DFT results

Y4ScSe7 in Cm by r2SCAN -> lattice parameter along the a axis 13.17 Å, cell length b 3.932 Å, lattice parameter c 12.05 Å
CoSc$_2$Si$_2$ in C2/m by r2SCAN -> lattice parameter along the a axis 9.845 Å, cell length b 3.939 Å, lattice parameter c 9.410 Å
InNb$_4$C$_2$Se in P$\bar{6}$m2, nitrogen on the carbon site (NC), with 25% nitrogen by r2SCAN -> lattice parameter along the a axis 3.285 Å, lattice parameter c 13.07 Å, average bond length at the dopant site (6 nearest neighbors) 2.175 Å, volume change per atom -0.152 %
BaTiO3 in P21/m by HSE06 -> lattice parameter along the a axis 5.685 Å, cell length b 5.339 Å, lattice parameter c 6.710 Å